DFT results

Formula & Space group & System & Method & Remark & Result \\
\hline
NbRh$_{2}$Al$_{3}$ & P4/mmm, no. 123 & - & PBEsol & - & lowest q = 0 optical phonon frequency ν$_{opt}$ (minus sign if imaginary) 115.3 cm^-1 \\
CdScS$_{2}$ & R-3m, no. 166 & - & PBEsol & - & formation energy from the elements -1.21 eV atom⁻¹ \\
ordered CdSe$_{0.8}$Te$_{0.2}$ & I4/m, no. 87 & - & MN15-L & - & density of states within about 0.4 eV of the Fermi energy 0.232 states/eV per atom \\
MoVS$_{2}$Se$_{2}$ & P3m1, no. 156 & - & HSE12s & - & net spin moment 0.17 Bohr magnetons per atom \\
TiNbN & P4/nmm, no. 129 & - & HSE06 & - & formation energy from the elements -1.21 eV atom⁻¹ \\
VAu4 & I4/mmm & +1.5% biaxial strain in the (001) plane & MACE-MPA-0 (machine-learned potential) & without LO-TO splitting & highest optical phonon frequency at Γ 198 cm^-1 \\
RhCu3Ag & Cm & - & PBEsol & - & longitudinal sound speed in the polycrystalline material 4.806 km s⁻¹; transverse sound velocity v$_{t}$ of the polycrystalline aggregate 2.174 km s⁻¹; θ$_{D}$ from elastic constants 310.9 K \\
Sn3GeSe4 & Pm & -0.75% uniaxial strain along [010] & SCAN+rVV10 & - & calculated min. direct gap 1.178 eV \\